First-principles data

antipolar orthorhombic (Pbca) HfO2, clamped to the polar phase's (101) plane at 0% biaxial strain, in its own lowest orientation
functional: DFT (LDA)
remark: not checked against measurements
total energy relative to the ferroelectric orthorhombic (Pca2_1) film: -17.5 meV per formula unit

Hf0.5Zr0.5O2:Ce (6.25 cat%) in the monoclinic P21/c phase, lattice-matched to the polar phase's (111) plane under +1% biaxial strain, own minimum-energy orientation, cation disorder from a single Hf15Zr15Ce2O64 SQS
functional: DFT (PBEsol)
remark: not checked against measurements
total energy relative to the ferroelectric orthorhombic (Pca2_1) film: 24.0 meV per formula unit

antipolar orthorhombic (Pbca) ZrO2 doped with 6.25 cat.% Sc, charge-compensated by oxygen vacancies on 1.56% of the O sites, lattice-matched to the polar phase's (001) plane under +1% biaxial strain, own minimum-energy orientation, cation disorder from a single Zr30Sc2O63 SQS
functional: HSE06 on r²SCAN+rVV10 geometries
remark: not checked against measurements
total energy relative to the ferroelectric orthorhombic (Pca2_1) film: -6.6 meV per formula unit

Hf0.5Zr0.5O2:Ga (6.25 cat%) in the monoclinic P21/c phase with compensating V_O on 1.56% of sites, lattice-matched to the polar phase's (111) plane under +2% biaxial strain, own minimum-energy orientation, cation disorder from a single Hf15Zr15Ga2O63 SQS
functional: DFT (r2SCAN)
remark: not checked against measurements
total energy relative to the ferroelectric orthorhombic (Pca2_1) film: -1.7 meV per formula unit

antipolar orthorhombic (Pbca) HfO2 with Ca on 3.12% of the cation sites and compensating vacancies on 1.56% of the O sites, clamped to the polar phase's (111) plane at 0% biaxial strain, in its own lowest orientation, one quasi-random Hf31CaO63 cell
functional: DFT (r2SCAN)
remark: not checked against measurements
total energy relative to the ferroelectric orthorhombic (Pca2_1) film: -13.6 meV per formula unit

Hf0.5Zr0.5O2:Mg (3.12 cat%) in the monoclinic P21/c phase with compensating V_O on 1.56% of sites, lattice-matched to the polar phase's (111) plane under -1% biaxial strain, own minimum-energy orientation, cation disorder from a single Zr16Hf15MgO63 SQS
functional: r²SCAN+rVV10
remark: not checked against measurements; the monoclinic phase is strongly distorted
total energy relative to the ferroelectric orthorhombic (Pca2_1) film: 31.5 meV per formula unit

Ge-alloyed polar Pca2₁ Hf0.5Zr0.5O2 with Ge on 6.25% of cation sites, lattice-matched to the polar phase's (001) plane under -1% biaxial strain, own minimum-energy orientation, cation disorder from a single Hf15Zr15Ge2O64 SQS
functional: DFT (PBEsol)
remark: not checked against measurements
total energy relative to the ferroelectric orthorhombic (Pca2_1) film: 0.0 meV per formula unit

monoclinic (P21/c) ZrO2, clamped to the polar phase's (111) plane at +1% biaxial strain, in its own lowest orientation
functional: DFT (LDA)
remark: not checked against measurements
total energy relative to the ferroelectric orthorhombic (Pca2_1) film: 19.1 meV per formula unit